First-principles data

At the DFT-PBEsol level, fergusonite YNbO4 shows an energy relative to the I41/a structure of -6.17 meV/atom.